Formula, Symmetry, Case, Functional, Ionization potential [eV]
KAu3Sn3 (100) surface, No. 59, 4.7 Å film, HSE12s, 3.54
Sr5SSe4 (100) surface, No. 139, 4.4 Å film, rMS-RPBEl, 4.48
Li3Ba2NbN4, C2/c, "(001) surface, 14.3 Å film", HISS+SOC, 3.70
CaMg2AsSb (11-20) surface, No. 156, 9.0 Å film, HSE06, 4.72